First-principles data

Fe2Si4O11 (space group P-1), element: Li
functional: derived from the filling of voids (a learned potential's choice of filling)
specific capacity Q at full Li insertion: 66 mAh/g

V2BeO6 (space group P43212)
functional: r2SCAN+U
specific capacity Q at full Li insertion: 125 mAh/g